First-principles data

| Crystal | Case | Method | Remark | Result |
|---|---|---|---|---|
| one Cl atom on free-standing monolayer h-BN, four-atom hole around one B (that B and its three neighbours removed) | at the top of the permeation barrier | HSE06-D3(BJ) on r2SCAN+rVV10 geometries | bonds of the sheet break open | net magnetic moment 1 μ_B; calculated gap between the highest occupied and lowest unoccupied states at Γ for a sheet supercell of 68 atoms 0.35 eV |
| dangling bond on a Ga atom bonded to three As, with Cl added, near the interface of HfO<sub>2</sub> on GaAs(110) | GaAs side of interface 2, the lower (110) face of GaAs against HfO<sub>2</sub>, 0.9 Å in | HSE | one site in one model; the passivant also bonds to other atoms | spin-only total magnetic moment of the supercell, charge state 0 0.00 μ_B; Cl–Ga bond length, the shortest bond of the Cl atom, in charge state 0 2.248 Å; partial charge of the chlorine atom from intrinsic atomic orbitals, charge state 0 -0.28 e |
| germanium vacancy (V_Ge) in the vicinity of the Ge(001)-GeO<sub>2</sub> interface | Δz = 5.1 Å into Ge from interface 1, site with coordination 4 (all Ge) | HSE | one site in one model | spin-only total magnetic moment of the supercell, charge state 0 0.00 μ_B; shortest Ge···Ge separation across the vacancy, charge state 0 2.99 Å |
| near-interface N vacancy with incorporated F in the Si<sub>2</sub>N<sub>2</sub>O/Si(001) stack | at a depth of 0.2 Å in the Si from interface 1 | HSE | one site in one model | spin-only total magnetic moment of the supercell, charge state -2 0.00 μ_B; F–Si bond length, the shortest bond of the F atom, in charge state -2 1.578 Å; partial charge of the fluorine atom from intrinsic atomic orbitals, charge state -2 -0.53 e |
| V_O with 2 N substituting for 2 adjacent O, near the amorphous Al<sub>2</sub>O<sub>3</sub>/amorphous InGaZn<sub>4</sub>O<sub>7</sub> interface | z = 0.1 Å into amorphous Al<sub>2</sub>O<sub>3</sub>, with z = 0 at interface 1 | HSE | one site in one model; involves a charge at which two N have bonded as N2 or its anion; the defect moves or rebonds away from this site | spin-only total magnetic moment of the supercell, charge state +5 1 μ_B; largest Hirshfeld atomic magnetic moment, on N, in charge state +5 0.40 μ_B |
| an O vacancy near the interface of amorphous SiO2 on β-Ga2O3(-201) | 4.2 Å into the amorphous SiO2 from interface 2, at a site bonded to 2 Si | HSE | one site in one model | spin-only total magnetic moment of the supercell, charge state +1 1 μ_B; shortest Si···Si separation across the vacancy, charge state +1 4.61 Å; largest Hirshfeld atomic magnetic moment, on Si, in charge state +1 0.71 μ_B |
| Si dangling bond (backed by three N) after F addition, near the interface of Si<sub>3</sub>N<sub>4</sub> on the polar faces of Al<sub>0.25</sub>Ga<sub>0.75</sub>N | a-Si<sub>3</sub>N<sub>4</sub>/Al<sub>0.25</sub>Ga<sub>0.75</sub>N(000-1) N-face, interface 2, 5.1 Å into the a-Si<sub>3</sub>N<sub>4</sub> | HSE | one site in one model | spin-only total magnetic moment of the supercell, charge state 0 0.00 μ_B; F–Si bond length, the shortest bond of the F atom, in charge state 0 1.580 Å; partial charge of the fluorine atom from intrinsic atomic orbitals, charge state 0 -0.52 e |
| C_Si near the SiO<sub>2</sub>/4H-SiC heterointerface, model 3 with both polar faces | 4.7 Å into amorphous SiO<sub>2</sub> from interface 1 (Si face, (0001), of 4H-SiC), site bonded to 4 O | HSE | one site in one model | spin-only total magnetic moment of the supercell, charge state 0 0.00 μ_B; C–O bond length, the shortest bond of the C atom, in charge state 0 1.389 Å; partial charge of the carbon atom from intrinsic atomic orbitals, charge state 0 0.82 e |
| an O vacancy near the interface of amorphous SiO2 on monolayer MoS2 | 7.5 Å into the amorphous SiO2 from interface 1, at a site bonded to 2 Si | HSE06+D3(BJ) | one site in one model | spin-only total magnetic moment of the supercell, charge state 0 0.00 μ_B; shortest Si···Si separation across the vacancy, charge state 0 2.43 Å |
| Si-rich a-SiN:H (13% H) containing one added Ti atom | net charge +1, mean of the cells | r²SCAN | the glass is a bond-switching model | N↑ − N↓ at the saddle point of migration 1 μ_B; distance from Ti to its nearest atom at the transition state of migration 1.85 Å; host strain energy at the saddle point of the hop 4.54 eV |
| near-interfacial O_i defect in an a-Al<sub>2</sub>O<sub>3</sub>/a-InGaZnO<sub>4</sub> stack | 0.9 Å deep in the amorphous Al<sub>2</sub>O<sub>3</sub> measured from interface #2, number of bonds: 2 to O for charge +2 e, 3 to Al for charge -2 e | HSE | one site in one model; its depth differs with its charge | spin-only total magnetic moment of the supercell, charge state +2 0.00 μ_B; nearest-neighbour distance of the O atom (O–O), q = +2 1.362 Å; partial charge of the oxygen atom from intrinsic atomic orbitals, charge state +2 0.04 e |
| one Se atom on free-standing monolayer h-BN, four-atom hole around one N (that N and its three neighbours removed) | at its landing site | HSE06-D3(BJ) on r2SCAN+rVV10 geometries | bonds of the sheet break open | net magnetic moment 0.00 μ_B; m<sub>opp</sub>,max within the PAW sphere 0.57 μ_B; maximum atomic magnetic moment, absolute value integrated over the PAW sphere 0.57 μ_B; calculated gap between the highest occupied and lowest unoccupied states at Γ for a sheet supercell of 68 atoms 1.49 eV |
| interstitial O near the interface of amorphous SiO2 on amorphous InGaZnO4 | 1.8 Å into the amorphous InGaZnO4 from interface 1, bonded to 1 In + 1 Si + 1 Zn at charge +2, bonded to 1 In + 1 Si + 1 Zn at charge -2 | HSE | one site in one model; the defect moves or rebonds away from this site | spin-only total magnetic moment of the supercell, charge state 0 0.00 μ_B; O–Si bond length, the shortest bond of the O atom, in charge state 0 1.614 Å; partial charge of the oxygen atom from intrinsic atomic orbitals, charge state 0 -1.00 e |
| N substituting for O, with H added, near the a-HfO<sub>2</sub>/a-In<sub>2</sub>O<sub>3</sub> interface | z = 2.3 Å into amorphous In<sub>2</sub>O<sub>3</sub>, with z = 0 at interface 1 | HSE | one site in one model; the passivant doesn't stay bonded at the defect | spin-only total magnetic moment of the supercell, charge state +4 2 μ_B; largest Hirshfeld atomic magnetic moment, on O, in charge state +4 0.84 μ_B |
| Si vacancy–H complex near the HfO<sub>2</sub>/Si(001) interface | 3.1 Å into the silicon from its upper (001) interface with HfO<sub>2</sub> (interface 1) | HSE | one site in one model; the passivant doesn't stay bonded at the defect; its rebonding leaves an atom further out short of a bond; its depth differs with its charge | spin-only total magnetic moment of the supercell, charge state +3 0.00 μ_B; H–O bond length, the shortest bond of the H atom, in charge state +3 0.962 Å; partial charge of the hydrogen atom from intrinsic atomic orbitals, charge state +3 0.40 e |
| O vacancy near the interface between monoclinic ZrO<sub>2</sub>(001) and amorphous SiO<sub>2</sub>, ZrO<sub>2</sub> on top | 5.9 Å into monoclinic ZrO<sub>2</sub> from interface 2, site bonded to 3 Zr | HSE | one site in one model | spin-only total magnetic moment of the supercell, charge state -1 1 μ_B; shortest Zr···Zr separation across the vacancy, charge state -1 3.20 Å; largest Hirshfeld atomic magnetic moment, on Zr, in charge state -1 0.37 μ_B |
| V_O near the orthorhombic HfO<sub>2</sub>(100)/amorphous SiO<sub>2</sub> interface | interface 2, depth 2.1 Å into a-SiO<sub>2</sub>, 2 silicon neighbors | HSE | one site in one model | spin-only total magnetic moment of the supercell, charge state +1 1 μ_B; shortest Si···Si separation across the vacancy, charge state +1 2.82 Å; largest Hirshfeld atomic magnetic moment, on Si, in charge state +1 0.33 μ_B |
| Si dangling bond (backed by one Ge, one O and one Si) with added H near the interface of SiO2 on Si0.5Ge0.5(001) strained to Si | Si<sub>0.5</sub>Ge<sub>0.5</sub> side of interface 2, d = 0.7 Å | HSE | one site in one model | spin-only total magnetic moment of the supercell, charge state 0 0.00 μ_B |
| one Br atom on unsupported pristine monolayer WS<sub>2</sub> in the 1H phase | at its landing site | RPBE-D3(0) on r2SCAN+rVV10 geometries | - | net magnetic moment 1 μ_B |
| a Si vacancy with added H near the interface of Si4O5N2 on Si(001) | 3.4 Å into the Si from interface 1 | HSE | one site in one model | spin-only total magnetic moment of the supercell, charge state -1 0.00 μ_B; H–Si bond length, the shortest bond of the H atom, in charge state -1 1.491 Å; partial charge of the hydrogen atom from intrinsic atomic orbitals, charge state -1 -0.09 e |
| magnesium substituting for hafnium near the interface of amorphous HfO<sub>2</sub> on amorphous InGaZn<sub>4</sub>O<sub>7</sub> | interface 1, depth 0.7 Å into a-HfO<sub>2</sub>, 5 oxygen neighbors | HSE | one site in one model | spin-only total magnetic moment of the supercell, charge state +2 0.00 μ_B; Mg–O bond length, the shortest bond of the Mg atom, in charge state +2 1.932 Å; partial charge of the magnesium atom from intrinsic atomic orbitals, charge state +2 1.63 e |
| near-interface indium vacancy at the Al<sub>2</sub>O<sub>3</sub>/In<sub>0.5</sub>Ga<sub>0.5</sub>As(001) interface with cation termination | site bound to 2 As and 3 O in In<sub>0.5</sub>Ga<sub>0.5</sub>As, 0.3 Å from interface 2, where its lower cation-terminated (001) face meets Al<sub>2</sub>O<sub>3</sub> | HSE | one site in one model | spin-only total magnetic moment of the supercell, charge state -3 0.00 μ_B; shortest O···O separation across the vacancy, charge state -3 3.01 Å |
| Si-rich a-SiN:H (13% H) containing one added Ag atom | net charge +1, mean of the cells | r²SCAN | the glass is a bond-switching model | N↑ − N↓ at the saddle point of migration 0.0 μ_B; distance from Ag to its nearest atom at the transition state of migration 2.13 Å; host strain energy at the saddle point of the hop 1.20 eV |
| one Br atom on free-standing monolayer h-BN with a Stone-Wales defect | the relaxed defect's two sides differ, and one is called the upper, where it lands from below | rev-vdW-DF2 on r2SCAN+rVV10 geometries | bonds of the sheet break open; new bonds form within the sheet; the atom heals the defect | net magnetic moment 1 μ_B |
| Si on Hf's site near the interface of HfO2/SiO2 on Si(001) | 1.9 Å into the amorphous HfO<sub>2</sub> from interface 3, the second SiO<sub>2</sub>/HfO<sub>2</sub> interface, bonded to 6 oxygen atoms | HSE | one site in one model | spin-only total magnetic moment of the supercell, charge state 0 0.00 μ_B; Si–O bond length, the shortest bond of the Si atom, in charge state 0 1.610 Å; partial charge of the silicon atom from intrinsic atomic orbitals, charge state 0 1.74 e |
| Ga-on-Si substitution near the Si<sub>3</sub>N<sub>4</sub>/polar GaN interfaces | Si<sub>3</sub>N<sub>4</sub>/GaN interface #1 (Ga-polar, (0001)), 2.6 Å on the amorphous Si<sub>3</sub>N<sub>4</sub> side, bonded to 4 N | HSE | one site in one model; the defect moves or rebonds away from this site | spin-only total magnetic moment of the supercell, charge state -1 0.00 μ_B; Ga–N bond length, the shortest bond of the Ga atom, in charge state -1 1.770 Å; partial charge of the gallium atom from intrinsic atomic orbitals, charge state -1 0.88 e |
| O vacancy near the amorphous La<sub>2</sub>O<sub>3</sub>/amorphous SiO<sub>2</sub> interface | interface 2, depth 2.9 Å into a-La<sub>2</sub>O<sub>3</sub>, 4 lanthanum neighbors | HSE | one site in one model; the carrier is trapped on other atoms nearby | spin-only total magnetic moment of the supercell, charge state +1 1 μ_B; shortest La···La separation across the vacancy, charge state +1 3.90 Å; largest Hirshfeld atomic magnetic moment, on La, in charge state +1 0.27 μ_B |
| gallium substituting for hafnium near the interface of amorphous HfO<sub>2</sub> on amorphous InGa<sub>3</sub>Zn<sub>2</sub>O<sub>8</sub> | interface 1, depth 1.9 Å into a-HfO<sub>2</sub>, 6 oxygen neighbors | HSE | one site in one model | spin-only total magnetic moment of the supercell, charge state -1 0.00 μ_B; Ga–O bond length, the shortest bond of the Ga atom, in charge state -1 1.902 Å; partial charge of the gallium atom from intrinsic atomic orbitals, charge state -1 1.02 e |
| lone H atom on free-standing monolayer h-BN with one B vacancy whose 3 bordering atoms are exchanged for O | at its landing site | rev-vdW-DF2 on r2SCAN+rVV10 geometries | - | net magnetic moment 1 μ_B |
| Ge on Si's site near the interface of pseudomorphic Si0.75Ge0.25 on Si(001) | 7.5 Å into the Si from interface 1, at a site bonded to 4 Si | HSE | one site in one model | spin-only total magnetic moment of the supercell, charge state 0 0.00 μ_B; Ge–Si bond length, the shortest bond of the Ge atom, in charge state 0 2.393 Å; partial charge of the germanium atom from intrinsic atomic orbitals, charge state 0 -0.09 e |
| V_Ga near the interface of SiO<sub>2</sub> on the polar faces of Al<sub>0.25</sub>Ga<sub>0.75</sub>N | 5.8 Å into the Al<sub>0.25</sub>Ga<sub>0.75</sub>N from interface 1, the metal face, (0001), of Al<sub>0.25</sub>Ga<sub>0.75</sub>N against SiO<sub>2</sub>, site bonded to 4 N | HSE | one site in one model; the defect moves or rebonds away from this site | spin-only total magnetic moment of the supercell, charge state +3 0.00 μ_B; shortest N···N separation across the vacancy, charge state +3 1.12 Å |
| interstitial H near the interface of SiO2 on relaxed Si0.25Ge0.75(001) | 1.8 Å into Si<sub>0.25</sub>Ge<sub>0.75</sub> from interface 2, bonded to 1 Ge + 1 Si at charge +1 and to 1 Si at charge -1 | HSE | one site in one model | spin-only total magnetic moment of the supercell, charge state -1 0.00 μ_B; H–Si bond length, the shortest bond of the H atom, in charge state -1 1.503 Å; partial charge of the hydrogen atom from intrinsic atomic orbitals, charge state -1 -0.16 e |